DFT results

[r²SCAN+U] CuGaCr4O8 [F-43m]: theoretical direct gap Eg^dir = 1.50 eV
[r²SCAN+rVV10] Sr3BeO4 [P-43m]: magnetic moment per atom = 0.00 μB per atom
[DFT-PBEsol] Zr₈H₉ [R32]: ρ_calc = 6.18 g/cm^3, N(EF) = 0.63 per eV per atom
[DFT-r2SCAN] CeIrBe [C2/m]: cell volume per atom = 18.8 Å3/atom
[r²SCAN+rVV10] BiCmBr6 [Amm2]: highest magnetic moment on any atom = 6.77 Bohr magnetons, spontaneous magnetization = 0.00 T, ferromagnetic stabilization energy relative to the lowest competing magnetic order = -3 meV per magnetic atom
[an optimally tuned hybrid (PBE-based, with a spin-orbit correction)] KY₂CuS₄ [Cmcm]: theoretical direct–fundamental bandgap difference (optimally tuned hybrid functional) = 0.15 eV
[PBE with ACBN0's U's] Sr₂Ni₂O₃F₂ [Fmmm]: mean ACBN0 U_p of the most electronegative anion = 9.0 eV
[DFT-r2SCAN] FeCoOsSi [F-43m]: magnetic moment per atom = 1.25 μB per atom
[DFT-HSE06] TlFeO₂ [I4̄2d]: ΔEf = -1.30 eV atom⁻¹
[DFT-HSE06] SnRuTe [Pmn21]: theoretical direct gap Eg^dir = 0.96 eV
[DFT-r2SCAN] ThCoAl₂ [Cmcm]: cell volume per atom = 18.5 Å3/atom
[r²SCAN+rVV10] IrP₂ [P2₁/c]: compression modulus = 213 GPa
[DFT-r2SCAN] TlBaLaCuO₅ [Aem2]: ΔEf = -2.09 eV atom⁻¹
[r²SCAN+rVV10] TaSBr₃ [P1̄]: ΔEf = -1.05 eV atom⁻¹
[r²SCANh] KNaLu₂O₄ [R3̄m]: theoretical VBM–CBM gap = 5.31 eV
[r²SCAN+rVV10] Rb₂VCl₄ [I4/mmm]: highest magnetic moment on any atom = 2.44 Bohr magnetons, spontaneous magnetization = 0.00 T, ferromagnetic stabilization energy relative to the lowest competing magnetic order = -48 meV per magnetic atom